compound & space group & case & method & remark & calculated band gap [eV] & experiment \\
\hline
ordered ZnS$_{0.25}$Se$_{0.25}$Te$_{0.5}$ & I$\bar{4}$2m, No. 121 & - & PBE0 & - & 2.53 & - \\
AuRbS & Cmcm, No. 63 & cell parameters taken from KAuS & HSE06 & doubtful: it relaxed to a cell whose proportions differ from the given one's by over 8% & 3.07 & - \\
Ag2HgSnS2Se2 & Fmm2 & -1.2% biaxial strain in the (001) plane & HSE06 & - & 0.67 & - \\
ordered Fe$_{3}$Al$_{0.5}$Ga$_{0.5}$Ge$_{2}$ & Immm, No. 71 & - & r2SCAN & - & 0.00 & - \\
CaGa2P2O7 & R32 & - & HSE06 & - & 5.10 & - \\
ZnBeGeSiAs$_{4}$ & I$\bar{4}$, No. 82 & - & HSE06 & - & 1.35 & - \\
BTeF & Amm2, No. 38 & - & mBEEF & - & 1.81 & - \\
scheelite-type VLuO$_{4}$ & - & - & RS-DDH+SOC & - & 4.58 & VLuO4 (I41/amd): band gap = 3.8 eV (single crystal) \\